aqueous Al-O scission with the HF/H3O⁺ pair as the etchant (AlCl2(H2O)-OAl(OH)2(H2O) cluster for Al2O3), reactants plus 3 explicit H2O, preformed etchant complex conc. 1 M, incoming group attaches to the metal first / ωB97M-V/C-PCM//B3LYP-D4 (remark: this method missed its lab check; the change with temperature is unreliable; the metal has fewer neighbors than in many solids, so may react far more easily than its film; the metal may hold too few waters; ωB97M-V's barriers on metals are below measured ones; forms with a further bridge, which can be much lower, were left out) / log10(k_Eyring/s⁻¹) per bond at 80 °C with 1 mol/L pre-associated etchant 5.5